Calculated properties

Task: estimate the PBEsol on r2SCAN geometries result for Ti incorporated on the Si sublattice in tungsten disilicide in I4/mmm (rich conditions defined by equilibrium with the elemental solids or by vacancy formation energies falling to zero, other intermetallic or compound phases disregarded) (remark: not checked against measurements; may not be converged with the cell's size).
Answer: E_sol(Ti), W-rich, μ_Ti = E_bulk(Ti) 0.48 eV and E_sol(Ti), Si-rich, μ_Ti = E_bulk(Ti) 1.15 eV

Q: What does PBEsol give for the W self-adatom on the (111) face of BCC W (in a larger supercell of 135 lattice sites, no surface reconstruction) (remark: the same calculation in r2SCAN missed its lab check; this ideal face wouldn't be stable in equilibrium)?
A: The migration activation energy is 2.57 eV.

Task: estimate the ωB97X-D3(BJ) result for gaseous CCl2BrI (name: bromodichloroiodomethane).
Answer: stockholder (Hirshfeld) charge on C -0.02 e, per-atom Cl Hirshfeld charge -0.01 e, stockholder (Hirshfeld) charge on Br 0.00 e and stockholder (Hirshfeld) charge on I 0.04 e

Q: What does r2SCAN give for the Σ33 (225)[1-10] symmetric tilt grain boundary in fcc Cu (remark: may include another fault beside the boundary; a lower structure may exist; may depend on the cell's size)?
A: The minimum Cu-Cu distance is 2.37 Å.